First-principles data

the Ca-Ru-In compound Ca4RuIn (C2/c) was studied in r²SCAN, where its resistivity times mean free path along worst axis equals 85.1 ×10⁻¹⁶ Ω m².
the Sr-Au-Zn-In compound Sr2Au3Zn4In (P-4m2) was studied in r²SCAN, where its resistivity times mean free path along worst axis equals 34.7 ×10⁻¹⁶ Ω m².
the Zr-Pd-Al compound Zr6PdAl (I4/mmm) was studied in r²SCAN, where its resistivity times mean free path along worst axis equals 26.1 ×10⁻¹⁶ Ω m².
Within r²SCAN, ScRh2Sb2 (scandium rhodium antimonide) (Pmmn) is found to have a resistivity times mean free path along worst axis of 47.7 ×10⁻¹⁶ Ω m².
the La-Co-Cu compound La2Co15Cu2 (R-3m) was studied in r²SCAN, where its resistivity times mean free path along worst axis equals 19.4 ×10⁻¹⁶ Ω m² and its spin polarisation of current equals 68 %.
the La-Ir-Sn compound LaIrSn3 (Pmn21) was studied in r²SCAN, where its resistivity times mean free path along worst axis equals 55.9 ×10⁻¹⁶ Ω m².
Within r²SCAN, Sr2Ag6GaAl (C2/m) is found to have a resistivity times mean free path along worst axis of 27.0 ×10⁻¹⁶ Ω m².
Within r2SCAN+rVV10, Ag2AlTe3 (Cc) is found to have a resistivity times mean free path along worst axis of 48.5 ×10⁻¹⁶ Ω m².